| Crystal | System | Method | Remark | Result |
|---|---|---|---|---|
| polar orthorhombic (Pca21) Hf0.5Zr0.5O2 with Ca on 3.12% of the cation sites and compensating vacancies on 1.56% of the O sites | (001) film at +3% biaxial strain, one quasi-random Zr16Hf15CaO63 cell | r2SCAN+rVV10 | - | average volume per cation 35.15 Å³; average anion off-centring along the polar direction, relative to the fluorite sites 0.234 angstrom; σ∥ (mean in-plane stress, tensile positive) 11.0 GPa |
| tetragonal (P42/nmc) ZrO2 with Ti on 6.25% of the cation sites | clamped to the polar phase's (111) plane at -2% biaxial strain, in its own lowest orientation, one quasi-random Zr30Ti2O64 cell | r2SCAN+rVV10 | - | average volume per cation 33.44 Å³; σ∥ (mean in-plane stress, tensile positive) -2.1 GPa |
| wurtzite GaN doped with 8.33% B on the cation sites | (0001) film, in-plane biaxial strain -2%, a single quasi-random Ga44B4N48 configuration | r2SCAN+rVV10 | - | average volume per cation 20.89 Å³; lattice parameter ratio c/a 1.680; ū (cell-averaged internal parameter) 0.3723; σ∥ (mean in-plane stress, tensile positive) -10.3 GPa |
| Si-alloyed polar Pca2₁ ZrO2 with Si on 3.12% of cation sites | zero stress, single Zr31SiO64 SQS cell, homogeneous polarization switching with polar and spacer layers interchanged | r2SCAN+rVV10 | - | V‡ per cation site 33.95 Å³; calculated electronic band gap (at the transition state) 4.54 eV |
| Hf0.5Zr0.5O2 + 3.12 at.% Sr (cation basis), orthorhombic Pbca, antipolar, with 1.56% of O sites empty to balance the dopant charge | fully relaxed, single Zr16Hf15SrO63 SQS | r2SCAN+rVV10 | - | average volume per cation 33.58 Å³ |
| Hf0.5Zr0.5O2 + 12.5 at.% Al (cation basis), orthorhombic Pbca, antipolar, with 3.12% of O sites empty to balance the dopant charge | fully relaxed, single Hf14Zr14Al4O62 SQS | r2SCAN+rVV10 | - | average volume per cation 32.46 Å³ |
| polar Pca2₁ ZrO2 with cation-site fractions of 6.25% Ga and 6.25% Nb | zero stress, single Zr28Ga2Nb2O64 SQS cell, homogeneous polarization switching with polar and spacer layers interchanged | r2SCAN+rVV10 | the band's highest image may be no saddle; another path to the same state is lower | V‡ per cation site 35.94 Å³; calculated electronic band gap (at the transition state) 3.99 eV |
| Ce-alloyed polar Pca2₁ HfO2 with Ce on 6.25% of cation sites | (001) film, in-plane biaxial strain -2%, a single quasi-random Hf30Ce2O64 configuration | r2SCAN+rVV10 | - | average volume per cation 32.73 Å³; average anion off-centring along the polar direction, relative to the fluorite sites 0.291 angstrom; σ∥ (mean in-plane stress, tensile positive) -10.2 GPa |
| zincblende AlN with 12.5% Sc cation substitution | fully relaxed, single Al42Sc6N48 SQS | r2SCAN+rVV10 | - | average volume per cation 21.70 Å³ |
| orthorhombic Pca2₁ ZrO2 | (001) film, εxx = εyy = +3%, lowest unconstrained switching pathway found, 32 f.u. switched | r2SCAN+rVV10 | - | V‡ per cation site 35.64 Å³; calculated electronic band gap (at the transition state) 4.49 eV |
| wurtzite GaN with Ti on 12.5% of the cation sites and compensating vacancies on 4.17% of the cation sites | stress-free, one quasi-random Ga40Ti6N48 cell, lowest unconstrained path found for polarization reversal in 48 formula units | r2SCAN+rVV10 | - | V‡ per cation site 23.26 Å³; axial ratio c/a of the saddle-point configuration 1.620; calculated electronic band gap (at the transition state) 1.77 eV |
| polar orthorhombic (Pca21) ZrO2 with Ge on 6.25% of the cation sites | (111) film at +1% biaxial strain, one quasi-random Zr30Ge2O64 cell, uniform polarization reversal through the tetragonal structure | r2SCAN+rVV10 | - | V‡ per cation site 34.27 Å³; calculated electronic band gap (at the transition state) 4.40 eV |
| layered hexagonal (held flat) Al0.75Sc0.25N with La on 16.7% of the cation sites | clamped to the wurtzite phase's (0001) plane at -1% biaxial strain, one quasi-random Al28Sc12La8N48 cell | r2SCAN+rVV10 | - | average volume per cation 24.76 Å³; lattice parameter ratio c/a 1.548; σ∥ (mean in-plane stress, tensile positive) -14.3 GPa |
| 6.25 cat% La-doped t-ZrO2 (P42/nmc) with charge-compensating vacancies on 1.56% of the oxygen sites and dopants filling, one after another, neighboring cation layers normal to the polar-phase b axis | fully relaxed Zr30La2O63 supercell | r2SCAN+rVV10 | - | average volume per cation 34.19 Å³ |
| Gd-substituted Ga0.75Sc0.25N in the layered hexagonal phase, kept flat, with Gd at 2.08% cation-site occupancy | fully relaxed, single Ga35Sc12GdN48 SQS | r2SCAN+rVV10 | - | average volume per cation 23.34 Å³; lattice parameter ratio c/a 1.334 |
| polar Pca2₁ ZrO2 with cation-site fractions of 6.25% Lu and 6.25% Nb | fully relaxed, single Zr28Lu2Nb2O64 SQS | r2SCAN+rVV10 | - | average volume per cation 33.90 Å³; average anion off-centring along the polar direction, relative to the fluorite sites 0.287 angstrom |
| wurtzite GaN alloyed with Zn and Hf at 8.33% and 8.33% of the cation sites, respectively | zero pressure, single Ga40Zn4Hf4N48 SQS realization, uniform (no nucleation or domain walls) switching through the layered hexagonal structure | r2SCAN+rVV10 | - | V‡ per cation site 22.78 Å³; axial ratio c/a of the saddle-point configuration 1.409; calculated electronic band gap (at the transition state) 1.71 eV |
| wurtzite AlN alloyed with Zn and Hf at 8.33% and 8.33% of the cation sites, respectively | zero pressure, single Al40Zn4Hf4N48 SQS realization, uniform (no nucleation or domain walls) switching through the layered hexagonal structure | r2SCAN+rVV10 | - | V‡ per cation site 20.49 Å³; axial ratio c/a of the saddle-point configuration 1.276; calculated electronic band gap (at the transition state) 2.79 eV |
| polar orthorhombic (Pca21) ZrO2 with Sr on 3.12% of the cation sites and compensating vacancies on 1.56% of the O sites | (001) film at -3% biaxial strain, one quasi-random Zr31SrO63 cell | r2SCAN+rVV10 | - | average volume per cation 32.81 Å³; average anion off-centring along the polar direction, relative to the fluorite sites 0.310 angstrom; σ∥ (mean in-plane stress, tensile positive) -14.1 GPa |
| polar orthorhombic (Pca21) HfO2 | clamped to the polar phase's (101) plane at -2% biaxial strain, in its own lowest orientation | r2SCAN+rVV10 | - | average volume per cation 32.35 Å³; σ∥ (mean in-plane stress, tensile positive) -8.8 GPa |
| wurtzite Zn0.67Mg0.33O with Ca on 8.33% of the cation sites | stress-free, one quasi-random Zn28Mg16Ca4O48 cell | r2SCAN+rVV10 | - | average volume per cation 24.16 Å³; lattice parameter ratio c/a 1.569; ū (cell-averaged internal parameter) 0.3878 |
| polar Pca2₁ HfO2 containing Ca on 3.12% of cation sites together with compensating O-site vacancies on 1.56% of O sites | (001) film, in-plane biaxial strain 0%, a single quasi-random Hf31CaO63 configuration | r2SCAN+rVV10 | - | average volume per cation 33.28 Å³; average anion off-centring along the polar direction, relative to the fluorite sites 0.277 angstrom; σ∥ (mean in-plane stress, tensile positive) 0.0 GPa |
| wurtzite Al0.67Sc0.33N alloyed with Mg and Hf at 8.33% and 8.33% of the cation sites, respectively | zero stress, one Al24Sc16Hf4Mg4N48 SQS supercell, best unconstrained minimum-energy path found for switching 48 f.u. | r2SCAN+rVV10 | - | V‡ per cation site 23.03 Å³; axial ratio c/a of the saddle-point configuration 1.266; calculated electronic band gap (at the transition state) 1.57 eV |
| ZrO2 + 3.12 at.% Ca (cation basis), orthorhombic Pbca, antipolar, with 1.56% of O sites empty to balance the dopant charge | -1% biaxial strain relative to the polar phase's (111) plane, lowest-energy orientation for this phase, one Zr31CaO63 SQS cell | r2SCAN+rVV10 | - | average volume per cation 33.58 Å³; σ∥ (mean in-plane stress, tensile positive) -2.6 GPa |